Task: estimate the PET-MAD-S 1.6 (machine-learned potential) result for the (001) facet of BaAg2HfSe4 (I222, No. 23) (12.8 Å thick film).
Answer: E_surf 0.28 J/m²

Task: estimate the HSE06 hybrid DFT result for the (010) surface of YPtAg (Cmcm) (14.3 Å film) (remark: doubtful: it includes the strain energy of another functional's geometry).
Answer: E_surf 1.53 J/m²

Task: estimate the DFT-LDA result for the (100) facet of K2CuO2 (I4/mmm, No. 139) (7.7 Å thick film) (remark: doubtful: it includes the strain energy of another functional's geometry).
Answer: E_surf 0.61 J/m²

Task: estimate the HSE06 hybrid DFT result for the (010) surface of Sr3In4Al2 (C2/m) (9.7 Å film) (remark: doubtful: it includes the strain energy of another functional's geometry).
Answer: E_surf 0.78 J/m²

Q: What does PET-MAD-S 1.6 (machine-learned potential) give for the (001) facet of Pd6Au3In2Sb (Immm, No. 71) (6.4 Å thick film)?
A: The E_surf is 1.25 J/m².

Q: What does DFT (PBEsol) give for the (001) facet of LuVO3 (Pnma, No. 62) (5.1 Å thick film)?
A: The E_surf is 1.58 J/m².

Q: What does EAM (force field) give for the (100) facet of ZrTaAg (P4/nmm, No. 129) (6.8 Å thick film)?
A: The E_surf is 1.73 J/m².

Q: What does MACE-MPA-0 (machine-learned potential) give for the (001) facet of scheelite lutetium niobate (5.4 Å thick film)?
A: The E_surf is 0.76 J/m².

Task: estimate the DFT (PBEsol) result for the (11-20) surface of Ba2Rh (P-3m1) (11.1 Å film).
Answer: E_surf 0.34 J/m²

Q: What does DFT-LDA give for the (001) facet of Ti5C4O (Immm, No. 71) (7.6 Å thick film) (remark: doubtful: it includes the strain energy of another functional's geometry)?
A: The E_surf is 3.90 J/m².

Q: What does PET-OMat-S (machine-learned potential) give for the (110) facet of MgAg2TeSe4 (Imma, No. 74) (5.6 Å thick film)?
A: The E_surf is 0.14 J/m².

Q: What does HSE06 hybrid DFT give for the (001) surface of CuBiO3 (P21/c) (4.2 Å film)?
A: The E_surf is 0.27 J/m².